DFT results

DFT-r2SCAN run on Al1 Pt2 Y1 (P6₃/mmc) finished: formation energy = -1.26 eV per atom
r2SCAN+rVV10 run on Be4 K1 N4 Y1 (P4/mcc) finished: modulus of rigidity = 74 GPa, Young's modulus E = 186 GPa
DFT-HSE06 run on Cd1 F5 Tl3 (C2/m) finished: calculated direct gap E_g^dir = 3.81 eV
DFT-PBE run on Cu3 Li5 O10 (C2/m) finished: formation energy = -1.03 eV per atom